Simulation summary

Within rev-vdW-DF2//r²SCAN+rVV10, HBr on α-cristobalite SiO2(101) with 4.9 single silanols per nm² (coverage 0.61 per nm², intact) (remark: the same calculation in r2SCAN+rVV10 missed its lab check) is found to have a binding energy to the surface (negative if bound) of -0.36 eV. Hf(NEtMe)4 adsorbed on TiN(111), with a full layer of NH in the places of the next N (coverage 0.68 per nm², intact) was studied in rev-vdW-DF2 (remark: not checked against measurements; an idealized termination), where its binding energy to the surface (negative if bound) equals -0.82 eV. hydroxylated wurtzite ZnO(10-10) with 3.0 terminal OH, 3.0 bridging OH and 3.0 H2O per nm², with SiH4 adsorbed (coverage 0.75 per nm², intact) was studied in rev-vdW-DF2//r²SCAN+rVV10 (remark: not checked against measurements), where its binding energy to the surface (negative if bound) equals -0.25 eV. Within ωB97M-V//r²SCAN+rVV10, SiH4 precursor or reactant on a fluorinated α-Al2O3(0001) surface with 15.3 bridging fluorine atoms per nm² (coverage 0.73 per nm², intact) (remark: not checked against measurements) is found to have a binding energy to the surface (negative if bound) of -0.18 eV. Ti(OMe)4 adsorbed on β-Si3N4(0001) with 6.0 NH2 and 6.0 NH per nm² (coverage 0.67 per nm², intact) was studied in rev-vdW-DF2//r²SCAN+rVV10 (remark: not checked against measurements; counts from the monomer, though the vapour can be largely dimers), where its binding energy to the surface (negative if bound) equals -0.76 eV. O2 adsorbed on the fluorinated m-ZrO2(-111) surface with a surface F density of 18.0 nm⁻² (coverage 0.75 per nm², intact) was studied in rev-vdW-DF2//r²SCAN+rVV10 (remark: not checked against measurements; the surface is metastable, as it has a lower form), where its binding energy to the surface (negative if bound) equals -0.11 eV. SiH2(NHtBu)2 adsorbed on Si(100)-(2×1), with one OH and one H on each dimer, and every OH on the same side of the row (coverage 0.42 per nm², intact) was studied in rev-vdW-DF2//r²SCAN+rVV10 (remark: not checked against measurements), where its binding energy to the surface (negative if bound) equals -0.95 eV. HF on an initially clean (110) surface of RuAl (coverage 1.00 per nm², intact) was studied in r²SCAN+rVV10 (remark: this method missed its lab check; at best metastable, as a reacted form is lower in r2SCAN+rVV10), where its binding energy to the surface (negative if bound) equals -0.35 eV. Within ωB97M-V//r²SCAN+rVV10, SiMe4 adsorbed on fluorinated monoclinic HfO2(-111), with 18.3 F per nm² (coverage 0.76 per nm², intact) (remark: not checked against measurements; the surface is metastable, as it has a lower form; a bond of the surface opens) is found to have a binding energy to the surface (negative if bound) of -0.44 eV. Within rev-vdW-DF2, H2 adsorbed on W(110) (remark: this method missed its lab check) is found to have a ΔE_ads (negative for stable adsorption) of -0.43 eV. Within ωB97M-V//r²SCAN+rVV10, RuO4 on an unpassivated rutile SnO2(110) surface (coverage 0.78 per nm², intact) (remark: not checked against measurements; depends on the slab's thickness) is found to have a binding energy to the surface (negative if bound) of -1.09 eV. HNEt2 adsorbed on bare Mo(110) (coverage 0.89 per nm², intact) was studied in r²SCAN+rVV10 (remark: this method missed its lab check), where its binding energy to the surface (negative if bound) equals -1.49 eV. atomic O adsorbed on bare Au(111) (coverage 0.86 per nm²) was studied in vdW-DF2 (remark: the same calculation in r2SCAN+rVV10 missed its lab check; the real surface's reconstruction is left out), where its binding energy to the surface (negative if bound) equals -3.15 eV and its adsorption energy E_ads, with ½ E(O2) as the adsorbate reference equals -0.45 eV. the SiCl2 adsorbate on Ni(111) was studied in r²SCAN+rVV10//rev-vdW-DF2 (remark: the same calculation in rev-vdW-DF2 missed its lab check), where its ΔE_ads (negative for stable adsorption) equals -3.30 eV and its E_f [HCl(g)/SiH4(g)/H2(g) reference] equals -3.21 eV. Within RPBE//rev-vdW-DF2, Ru(chd)(CO)3 adsorbed on Ru(0001) precovered with 7.5 O per nm² (1.59 nm² cell, chd: 1,3-cyclohexadiene) (remark: the same calculation in rev-vdW-DF2 missed its lab check on clean surfaces) is found to have a ΔE_ads (negative for stable adsorption) of -0.05 eV and a weakening of adsorption relative to the clean surface (positive if weaker) of 1.14 eV. Within r²SCAN+rVV10, HfCl4 adsorbed on germanium (100)-(2×1) with one OH and one H on every dimer, the OH groups lined up on the same side of the row (coverage 0.78 per nm², intact) (remark: not checked against measurements; at best metastable, as a reacted form is lower in r2SCAN+rVV10) is found to have a binding energy to the surface (negative if bound) of -1.66 eV. Within rev-vdW-DF2//r²SCAN+rVV10, ethanethiol adsorbed on clean Cu2O(111) (coverage 0.81 per nm², intact) (remark: not checked against measurements; distant slab atoms move, so it may depend on the cell's size; the surface is metastable, as it has a lower form) is found to have a binding energy to the surface (negative if bound) of -1.51 eV. AlMe3 adsorbed on hydroxylated anatase TiO2(001), with 4.7 terminal OH per nm² (coverage 0.78 per nm², intact) was studied in r²SCAN+rVV10 (remark: not checked against measurements; the real surface's reconstruction is left out; counts from the monomer, though the vapour can be largely dimers; at best metastable, as a reacted form is lower in r2SCAN+rVV10), where its binding energy to the surface (negative if bound) equals -1.37 eV. Within rev-vdW-DF2, Co(CO)3(NO) on Co/Si-terminated CoSi(100) at an initial Co adatom coverage of 20.5 × 10¹⁴ cm⁻² (1.17 nm² cell) (remark: this method missed its lab check on clean surfaces; an adsorbed state may be short-lived; it may split as it lands) is found to have a ΔE_ads (negative for stable adsorption) of -3.75 eV. AlH2(EtCp) adsorbed on Al/Ni-terminated NiAl(110) was studied in rev-vdW-DF2 (remark: this method missed its lab check; some starts fell apart, so it may be short-lived), where its ΔE_ads (negative for stable adsorption) equals -2.26 eV and its ΔEf (vs. Al(s), CH4(g), H2(g)) equals 5.46 eV. Within r²SCAN+rVV10, ZrCp(NMe2)3 adsorbed on bare AlN(10-10) (coverage 0.59 per nm², intact) (remark: not checked against measurements; partly dissociated, with a bond stretched by over 18%; at best metastable, as a reacted form is lower in r2SCAN+rVV10) is found to have a binding energy to the surface (negative if bound) of -4.41 eV. Within RPBE-D3//r²SCAN+rVV10, HfCl4 adsorbed on monolayer MoS2 (freestanding) (coverage 0.72 per nm², intact) (remark: not checked against measurements) is found to have a binding energy to the surface (negative if bound) of -0.49 eV. Within r²SCAN+rVV10, hexafluoroacetylacetone (enol) adsorbed on bare CoSi2(111), ending in a Si-Co-Si trilayer (coverage 0.91 per nm², intact) (remark: not checked against measurements) is found to have a binding energy to the surface (negative if bound) of -1.58 eV. the Mo2N(001) slab (β phase, Mo/N termination) with HCl adsorbed was studied in rev-vdW-DF2 (remark: this method missed its lab check; some starts fell apart, so it may be short-lived), where its ΔE_ads (negative for stable adsorption) equals -0.44 eV.